Computed values

At the HSE06 level, the Al_Si substitutional defect near the SiO₂/Al₀.₂₅Ga₀.₇₅N interface, polar-face model (interface 2, Al₀.₂₅Ga₀.₇₅N (000-1) (N face)/amorphous SiO₂, d = 1.3 Å into the SiO₂, site bonded to 1 N + 3 O atoms) (remark: one site in one model; involves a charge at which the stack's own anions bond to each other; this method missed its lab check) shows a +1/0 CTL relative to the Al₀.₂₅Ga₀.₇₅N VBM of 0.77 eV, an energy from the +1/0 defect transition level up to the Al₀.₂₅Ga₀.₇₅N CBM of 2.95 eV, a +1/0 CTL referenced to the VBM of amorphous SiO₂ of 1.63 eV and a (+1/0) charge transition level below the CBM of amorphous SiO₂ of 5.85 eV.
According to HSE06, an Al vacancy near the interface of Al2O3 on Al0.25Ga0.75N(0001) (0.8 Å into the Al0.25Ga0.75N from interface 1, the Ga face, (0001), of Al0.25Ga0.75N against Al2O3, at a site bonded to 3 N + 1 O) (remark: one site in one model; the defect moves or rebonds away from this site; includes a wider rearrangement of the stack; not converged with the cell's size; this method missed its lab check) has a +4/+3 CTL relative to the Al₀.₂₅Ga₀.₇₅N VBM of 0.27 eV, an energy from the +4/+3 defect transition level up to the Al₀.₂₅Ga₀.₇₅N CBM of 3.45 eV, a +4/+3 CTL referenced to the VBM of amorphous Al₂O₃ of 0.49 eV, a (+4/+3) charge transition level below the CBM of amorphous Al₂O₃ of 4.94 eV, a +3/+2 CTL relative to the Al₀.₂₅Ga₀.₇₅N VBM of 1.45 eV and an energy from the +3/+2 defect transition level up to the Al₀.₂₅Ga₀.₇₅N CBM of 2.26 eV.
According to HISS, H interstitial near Si₃N₄ on both polar faces of Al₀.₂₅Ga₀.₇₅N (in Al₀.₂₅Ga₀.₇₅N, 5.8 Å from interface 2 on its N face (000-1) facing Si₃N₄, relaxed with 1 N bond(s) at charge +1 and 3 Al bond(s) at charge -1) (remark: one site in one model; a metastable level in HSE06; the H stays a proton, with its electrons on the stack's own atoms; its depth differs with its charge; the same calculation in HSE06 missed its lab check) has a 0/-1 CTL relative to the Al₀.₂₅Ga₀.₇₅N VBM of 2.30 eV.